{"formula": "Ge2InScTe5", "sg": "P3m1", "case": "at the lattice parameters of ScGe2BiTe5", "xc": "GW (G0W0@HSE06)", "calculated VBM–CBM gap [eV]": 0.43}
{"formula": "C4HfNbTaW", "sg": "Cm", "xc": "HSE06", "calculated VBM–CBM gap [eV]": 0.00}
{"formula": "K2NbO6Ta", "sg": "Cm", "xc": "evGW0@r2SCAN", "calculated VBM–CBM gap [eV]": 3.76, "observed": "KTa0.5Nb0.5O3 (alloy): band gap 3.6 eV"}
{"formula": "Ca2O8SeW", "sg": "P2/c", "case": "+2.25% axial strain in the [100] direction", "xc": "HSE06", "calculated VBM–CBM gap [eV]": 5.80}
{"formula": "HfI2O", "sg": "R3m", "case": "under an applied pressure of 0.5 GPa", "xc": "HSE06+D3", "calculated VBM–CBM gap [eV]": 1.89}
{"formula": "BaPbHgO2Cl2", "sg": "Cm", "xc": "DD-r2SCANH", "calculated VBM–CBM gap [eV]": 4.99}
{"formula": "ClEuF", "sg": "P4/nmm", "case": "-1% axial strain in the [001] direction", "xc": "r2SCANh", "calculated VBM–CBM gap [eV]": 1.83}
{"formula": "ThSi2-type PuSi2", "xc": "HSE06", "remark": "not the ground state", "calculated VBM–CBM gap [eV]": 0.00}